At the binary-encounter-Bethe (BEB) theory on Hartree-Fock orbitals with an ωB97M-V threshold level, gaseous SnF4(PH3) (name: tetrafluoro(phosphine)tin) (remark: not checked against measurements) shows a peak electron-impact TICS of 10.1 Å² and an electron impact energy at maximum σ_ion of 100 eV.